Calculated properties

RbScVF6 (Imma)
functional: r²SCAN+rVV10
E_form: -3.61 eV atom⁻¹

sodium orthogermanate (Na4GeO4) (I-42m, tetragonal)
functional: DFT (r2SCAN)
E_form: -1.76 eV atom⁻¹

rock-salt InP (Fm-3m)
functional: DFT (r2SCAN)
E_form: -0.10 eV atom⁻¹
observed: InP (F-43m): formation enthalpy = -22 kcal/mol

potassium metazirconate (K2ZrO3) (C2/m, monoclinic)
functional: r²SCAN+rVV10
E_form: -2.74 eV atom⁻¹

Pd8PtSe (Cmmm)
functional: DFT-PBE
E_form: -0.07 eV atom⁻¹

Sr3Co2Te2O12 (P1, triclinic)
functional: r²SCAN+rVV10
E_form: -1.91 eV atom⁻¹

KCu4Ga2 (R-3m, rhombohedral)
functional: r²SCAN+rVV10
E_form: 0.00 eV atom⁻¹

Rb3CrS4 (P-421c)
functional: DFT (r2SCAN)
E_form: -1.12 eV atom⁻¹